Simulation summary

Task: estimate the r2SCAN result for an In atom (with a share of the trapped electrons; neighbours O at 2.01, 2.18 and 2.21 Å; nearest metal In at 2.77 Å; 2.19 Å from the defect) at an O vacancy (charge 0; the missing O was bonded to 2 In and 1 Zn; nearest metals In at 2.1 Å, In at 2.2 Å, Zn at 2.5 Å, Zn at 2.8 Å and Zn at 3.6 Å) in InGaZnO4 in a low-density amorphous state at 4.75 g/cm³ (remark: such values missed their lab check, which had only other elements; a learned potential made the glass).
Answer: C_Q(¹¹⁵In) -377 MHz and quadrupolar asymmetry 0.78